Simulation summary

When a neutral tellurium-site vacancy (V_Te) (site 1 of 2) in trigonal Cd6S3SeTe2 (P3m1) (36-atom supercell, referenced to the pure elements) is calculated with LDA (remark: doubtful), the energy of formation is 1.8 eV.
When a neutral oxygen-site vacancy (V_O) in tetragonal Li6O2ClBr (P4/mmm) (30-atom supercell, referenced to the pure elements) is calculated with AM05, the energy of formation is 6.8 eV.
When a neutral Ti-on-Hf antisite in HfTi2N2O (I4mm) (30-atom cell, from the pure elements) is calculated with PET-OMat-S (machine-learned potential), the energy of formation is -0.1 eV.
We ran PBEsol on a neutral copper-site vacancy (V_Cu) in tetragonal IrCu4Al5 (P4/m) (30-atom supercell, referenced to the pure elements) and found that its energy of formation is 0.3 eV.
We ran r2SCAN on a neutral aluminum-site vacancy (V_Al) in D019 YAl3 (P6_3/mmc) (24-atom supercell, Al-rich conditions) and found that its energy of formation is 1.8 eV.
We ran PBEsol on a neutral antimony-site vacancy (V_Sb) in rhombohedral GaAlAsSb (R3m) (28-atom supercell, referenced to the pure elements) and found that its energy of formation is 2.4 eV.
When neutral magnesium on the strontium site (Mg_Sr) in trigonal SrMg2Bi2 (P-3m1) (30-atom supercell, referenced to the pure elements) is calculated with r2SCAN, the energy of formation is 2.6 eV.
When a neutral germanium-site vacancy (V_Ge) in tetragonal Ni6GeSi (P4/mmm) (32-atom supercell, referenced to the pure elements) is calculated with PET-OMat-S (machine-learned potential), the energy of formation is 2.9 eV.
We ran PBE on a neutral H interstitial in stishovite (SiO2) (P42/mnm) (48-atom cell, Si-rich) and found that its energy of formation is 5.2 eV.
We ran PET-OMAD-S (machine-learned potential) on a neutral molybdenum-site vacancy (V_Mo) in tetragonal WMo (P4/mmm) (W-rich chemical potentials, 32 atoms per supercell, biaxial ε∥ = +0.75% in (001)) and found that its energy of formation is 3.5 eV.
We ran MACE-MPA-0 (machine-learned potential) on a neutral Sb-on-Ga antisite (site 4 of 4) in InGa4AlSb6 (P3m1) (36-atom cell, from the pure elements) and found that its energy of formation is 1.0 eV.
We ran PET-OMat-S (machine-learned potential) on a neutral aluminum-site vacancy (V_Al) in tetragonal ThAl4C4 (I4/m) (27-atom supercell, referenced to the pure elements) and found that its energy of formation is 5.4 eV.
We ran PBEsol on neutral phosphorus on the germanium site (P_Ge) in chalcopyrite-type ZnGeP2 (32-atom supercell, referenced to the pure elements) and found that its energy of formation is 1.3 eV.
We ran PBE on a neutral Sb vacancy (site 1 of 2) in Ga2AsSb (R3m) (32-atom cell, from the pure elements) (remark: doubtful: it includes the strain energy of another functional's geometry) and found that its energy of formation is 1.6 eV.
We ran optB88-vdW on a neutral Se vacancy (site 5 of 7) in GeBiSb3Se7 (P3m1) (36-atom cell, from the pure elements) (remark: doubtful: it includes the strain energy of another functional's geometry) and found that its energy of formation is 1.8 eV.
When a neutral chlorine-site vacancy (V_Cl) (next to 1 Mg and 2 Zn) in monoclinic MgZnCl4 (P2/m) (24-atom supercell, referenced to the pure elements) is calculated with PBE+D3(BJ), the energy of formation is 4.0 eV.
When a neutral H interstitial in SnGe3 (R3m) (28-atom cell, Sn-rich) is calculated with r2SCAN, the energy of formation is 1.2 eV.
When a neutral germanium-site vacancy (V_Ge) (next to 1 Ge, 6 Pt and 1 Si) in monoclinic Pt8Ge3Si5 (Pm) (32-atom supercell, referenced to the pure elements) is calculated with PBEsol (remark: doubtful: it includes the strain energy of another functional's geometry), the energy of formation is 1.2 eV.
We ran PET-OMAD-S (machine-learned potential) on neutral germanium on the lead site (Ge_Pb) in trigonal PbGe2SeTe2 (P3m1) (24-atom supercell, referenced to the pure elements) and found that its energy of formation is 0.5 eV.
We ran SevenNet-l3i5+D3(BJ) (machine-learned potential) on a neutral oxygen-site vacancy (V_O) in tetragonal ZrO2 (P4_2/nmc) (48-atom supercell, Zr-rich conditions) and found that its energy of formation is 0.7 eV.
We ran PBE on a neutral silicon-site vacancy (V_Si) (site 2 of 4) in monoclinic GeSi4 (C2/m) (30-atom supercell, Si-rich conditions) and found that its energy of formation is 3.1 eV.
When a neutral nitrogen interstitial (N_i) in trigonal YScInN3 (P3m1) (24-atom supercell, referenced to the pure elements) is calculated with PET-MAD-S 1.6 (machine-learned potential), the energy of formation is 3.1 eV.
When neutral gold on the zinc site (Au_Zn) in cubic AuLiZn2 (Fm-3m) (32-atom supercell, referenced to the pure elements) is calculated with PBE+D3(BJ) (remark: doubtful: it includes the strain energy of another functional's geometry), the energy of formation is 0.0 eV.
When a neutral sulfur-site vacancy (V_S) in trigonal HfSSe (P3m1) ((0001) biaxial strain ε = +1.5%, 27-atom cell, relative to the pure elements) is calculated with rev-vdW-DF2 (remark: doubtful: it includes the strain energy of another functional's geometry), the energy of formation is 4.1 eV.